Computed values

clean p(2×2)-reconstructed Si(100) surface with asymmetric dimers, band of the antisymmetric deformation of CH3 bonded to N (mixed with the bend of CH bonded to two C and Hf; 12 modes per cell) at the reacting site after the step HfCp(NMe2)3 → Hf(C5H5)(NMe2)2* + NMe2*, simulation cell of 1.2 nm² / DFT (PBEsol) (remark: not checked against measurements; the product may have lower forms) / IR intensity per cell with the field normal to the surface 11 km/mol
bare 4H-SiC(11-20), Zn atom (in C2H5Zn; bonded to C, and to 2 C and 2 Si of the surface) of reacted ZnEt2 (split into C2H5Zn (on C and Si) and C2H5 (on Si)), coverage 0.93 per nm² / PBEsol ΔSCF on r2SCAN+rVV10 geometries (remark: not checked against measurements; other products may be lower) / Zn 2p3/2 core-level shift vs. Zn bonded to 2 C in gas-phase diethylzinc -0.79 eV
amorphous SiO2 with 1.4 × 10¹⁴ free OH groups/cm², etch step (*O)SiF3 + HF(g) + NH3(g) → *OH + NH3(g) + SiF4(g) (HF breaking the last Si-O back bond, with NH3 as the proton's relay; once the site has reacted with 2 HF), at the Si atom initially coordinated to three F at 1.56, 1.57 and 1.58 Å and one O at 1.59 Å, breaking the 1.59 Å bond, 1.45 nm² supercell / r2SCAN+rVV10 (remark: one patch of a glass that a learned potential made; one site of one small amorphous model; the saddle covers only a later part of the step; the surface is metastable, as it has a lower form) / Si-F distance at the transition state (a bond that the reaction forms) 1.57 Å / N-H distance at the transition state (a bond that the reaction forms) 1.02 Å / O-H distance at the transition state (a bond that the reaction forms) 1.26 Å / scissile F–H bond length in the transition structure 3.16 angstrom / scissile N–H bond length in the transition structure 1.22 angstrom / scissile Si–O bond length in the transition structure 2.61 angstrom
ordered Ga0.25Al0.75P [No. 215], Mo at an interstitial site, ordered alloy / r2SCAN with HSE06 band edges (remark: a lower state may be missing; less sure for a partly filled d or f shell) / (2+/+) double donor level above the valence band 0.58 eV / (2+/+) double donor level below the conduction band 1.72 eV / (+/0) donor level above the valence band 1.15 eV / (+/0) donor level below the conduction band 1.15 eV